Calculated properties

Compound  Symmetry  Functional  Magnetisation [T]  Spin polarisation at Fermi level [%]
tetragonal InMgYSr  P4mm  r2SCAN  0.013  -7